Computed values

Formula; Space group; Theory; Result
BaRuCuGe2; I-4m2; r²SCAN; "D(E) averaged from about 0.2 eV below to about 0.2 eV above EF 0.554 states/eV per atom; Drude ħω_p (rms average over x, y and z) 3.420 eV; ab-plane unscreened plasma frequency 4.060 eV; ωp ∥ c 1.452 eV; product of resistivity and electron mean free path, averaged over directions 19.74 10⁻¹⁶ Ω m²; ab-plane ρ × λ 14.08 10⁻¹⁶ Ω m²"
MoV; Pm-3m, cubic; TM; "D(E) averaged from about 0.2 eV below to about 0.2 eV above EF 0.721 states/eV per atom; average Fermi velocity 6.338 10⁵ m/s"